compound	space group	case	theory	remark	E_surf [J/m²]
Zr2O2Te(001) slab	I4/mmm, No. 139	-	DFT (r2SCAN)	-	1.37
MoAgAsS	Pmn21	(010) surface	r2SCAN+rVV10	-	1.09
Li2NiO2(130) slab	Cmc21, No. 36	-	r2SCAN+U	-	0.94
B2N2Se	P1	(001) surface	DFT (r2SCAN)	-	0.02
ZrNb3Mn4Si4(10-2) slab	Pm, No. 6	-	DFT (r2SCAN)	-	2.49
Sn2TcO6(110) slab	Pbcn, No. 60	-	DFT (r2SCAN)	-	1.56
CsAgMoS4	P2	(100) surface	r2SCAN+rVV10	may be polar	0.25
TiMoMnRu3Ga2(111) slab	Cmme, No. 67	-	DFT (r2SCAN)	-	2.24
Y12MnCo4Pb(110) slab	Immm, No. 71	-	DFT (r2SCAN)	perhaps lowered by a distortion	1.07
CaCeBiAuO6(210) slab	P2/m, No. 10	-	DFT-PBEsol	-	0.58
Ca9Nb7O24(10-11) slab	R-3, No. 148	-	DFT-PBEsol	-	1.08
NbV5C3(111) slab	C2/m, No. 12	-	DFT (r2SCAN)	-	2.80
Ca3Pm3TlSnN2(01-12) slab	R-3m, No. 166	-	r2SCAN+rVV10	-	1.16
Li2RuVO6(101) slab	Pc, No. 7	-	DFT (r2SCAN)	may be polar	0.99
Ti3Sn	Pm-3n	(211) surface	DFT (r2SCAN)	-	1.73
LuRu2Si2(001) slab	I4/mmm, No. 139	another cut	DFT (r2SCAN)	-	1.73
Zr6Ta2NbC2N7(10-11) slab	R-3m, No. 166	-	DFT (r2SCAN)	-	2.21
MgB4O7(101) slab	Iba2, No. 45	-	r2SCAN+rVV10	perhaps lowered by a distortion	1.05
LaThCo4B4(101) slab	F222, No. 22	no spin	DFT (r2SCAN)	-	1.74
WMo2B2(041) slab	Cmmm, No. 65	-	DFT (r2SCAN)	-	3.05
Co2Al2Si	P-4c2	(110) surface, no spin	DFT (r2SCAN)	-	2.03
NaTcO(AsO4)	Pna21, No. 33	(210) facet	DFT (r2SCAN)	-	0.67
TiFe4Si3(100) slab	P4/mmm, No. 123	no spin	DFT (r2SCAN)	may be polar	2.47
WNiBe(100) slab	Pnma, No. 62	no spin	DFT (r2SCAN)	-	3.53
BaCd2(AsO4)2(01-12) slab	R-3, No. 148	-	DFT (r2SCAN)	-	0.62
antifluorite Rb2O(110) slab	-	-	DFT (r2SCAN)	-	0.28
BaMgSbBr(103) slab	P4/nmm, No. 129	-	DFT (r2SCAN)	-	0.34
ZrMn2Fe6(112) slab	I41/amd, No. 141	-	DFT (r2SCAN)	-	2.08
Mn3AgAsTe2(105) slab	Imm2, No. 44	-	r2SCAN+rVV10	may be polar	0.56
MnFe2	I4/mmm	(105) surface	DFT (r2SCAN)	-	2.34
Zr3Ti2Fe2Pd4Sn5(100) slab	P42/nmc, No. 137	-	DFT (r2SCAN)	-	1.70
HgZn2In4Se9(12-3) slab	P1, No. 1	-	r2SCAN+rVV10	-	0.56